Simulation summary

r2SCAN gives Bi4IrO14Ru3 [R-3m] a bulk modulus B0 of 189 GPa. r²SCAN, for the best-conducting or the mean polarisation gives LiMg2PSb [P3m1] a ħω_p of the lowest plasmon (most conductive polarisation or polarisation average) of 2.00 eV.